Calculations on MoSi (P4/nmm) with rSCAN yield a cell volume per atom of 14.0 Å³ per atom.
With PBEsol, we obtain for Cd4MgSe5TeZn (Cm) (-3% biaxial strain in the (001) plane) a cell volume per atom of 27.0 Å³ per atom.
Calculations on ordered BeSe0.5Te0.5 (I-42d) with SCAN+rVV10 yield a cell volume per atom of 19.6 Å³ per atom.
Calculations on NbSiSe (P4/nmm) with HSE06+D3(BJ) yield a cell volume per atom of 16.7 Å³ per atom.
With MACE-MPA-0 (machine-learned potential), we obtain for wolframite-type MoNiO4 (P2/c) (+1% biaxial strain in the (010) plane) (remark: not the ground state) a cell volume per atom of 11.2 Å³ per atom.
Calculations on Al4PAsSb2 (I-4) with PET-MAD-S 1.6 (machine-learned potential) yield a cell volume per atom of 25.3 Å³ per atom.
With r2SCAN, we obtain for Ag2MgY (Fm-3m) a cell volume per atom of 21.1 Å³ per atom.
Calculations on Al3CuIrNi (P4mm) with PBEsol yield a cell volume per atom of 12.7 Å³ per atom.
Calculations on ordered Sn0.75Ge0.25S0.5Se1.5 (P3m1) (-1.2% uniaxial strain along [1-100]) with rVV10 yield a cell volume per atom of 25.2 Å³ per atom.
With TPSS, we obtain for Li2PbSe3Sn (Cm) a cell volume per atom of 25.1 Å³ per atom.
Calculations on AsF6LiRb2 (Fm-3m) with PBEsol yield a cell volume per atom of 14.6 Å³ per atom.
Calculations on NbTa2W3 (Cmm2) with PBEsol yield a cell volume per atom of 16.5 Å³ per atom.
Calculations on Mg3ZnO4 (Pmmm) (+2.4% biaxial strain in the (001) plane) with PET-OMAD-S (machine-learned potential) yield a cell volume per atom of 9.8 Å³ per atom.
Calculations on Co4NbRh (F-43m) with PBEsol yield a cell volume per atom of 12.0 Å³ per atom.
With r2SCAN, we obtain for K3Lu3S2Se4 (C2/m) a cell volume per atom of 27.2 Å³ per atom.
Calculations on LaPtC2 (Amm2) with PBEsol yield a cell volume per atom of 15.1 Å³ per atom.
With PET-OMAD-S (machine-learned potential), we obtain for Pd5Ag3 (Cmmm) (+0.8% uniaxial strain along [010]) a cell volume per atom of 15.3 Å³ per atom.
With N12, we obtain for Be2Au (Fd-3m) a cell volume per atom of 10.9 Å³ per atom.
With SevenNet-l3i5 (machine-learned potential), we obtain for Ta3Hg (Pm-3n) a cell volume per atom of 18.7 Å³ per atom.
Calculations on AgNaSe4Y2 (P2/m) (at 3 GPa) with PET-OMAD-S+D3(BJ) (machine-learned potential) yield a cell volume per atom of 21.7 Å³ per atom.
With PBEsol, we obtain for CoCuNiSn2 (P3m1) (-1% biaxial strain in the (11-20) plane) a cell volume per atom of 15.2 Å³ per atom.
With HSE12s, we obtain for Sn3Si7 (I-4m2) (-1% biaxial strain in the (001) plane) a cell volume per atom of 23.6 Å³ per atom.
Calculations on MoWZr (I4mm) with r2SCAN yield a cell volume per atom of 17.7 Å³ per atom.
With HSE06+D3(BJ), we obtain for HfSe2SnTe2 (C2/m) a cell volume per atom of 26.3 Å³ per atom.
With PBEsol, we obtain for AlNb (Fd-3m) a cell volume per atom of 16.4 Å³ per atom.
With PBEsol, we obtain for Y3Sc2GaN6 (Cmmm) a cell volume per atom of 12.7 Å³ per atom.
With HSE06, we obtain for ordered Sn0.5Ge0.5 (C2/m) (at 8 GPa) a cell volume per atom of 25.7 Å³ per atom.
Calculations on Ca2La2Ir (P4/mmm) with mBEEF yield a cell volume per atom of 36.8 Å³ per atom.
Calculations on AlAsPTl (R3m) with r2SCAN yield a cell volume per atom of 25.1 Å³ per atom.
With PBEsol, we obtain for BAl4As4Sb (I-4m2) a cell volume per atom of 22.0 Å³ per atom.
Calculations on Co2AuSn2 (P3m1) (at 3 GPa) with r2SCAN yield a cell volume per atom of 16.7 Å³ per atom.
With PBEsol, we obtain for ordered PbSe0.5Te0.5 (P4/nmm) (+2.4% biaxial strain in the (001) plane) a cell volume per atom of 32.4 Å³ per atom.